Q: What does OFR2 give for a neutral strontium antisite on the sodium site (site 1 of 2) in Na₂SrSnCl₆ [#146] (periodic cell with 30 atoms)?
A: The total spin moment ms of the cell is 1 μB and the highest spin moment of any atom is 0.372 μB.

Q: What does r2SCAN give for a ruthenium-on-germanium substitution in ilmenite-type MgGeO₃ [#148] (with 12.5% ruthenium)?
A: The total spin moment ms of the cell is 2 μB and the highest spin moment of any atom is 1.566 μB.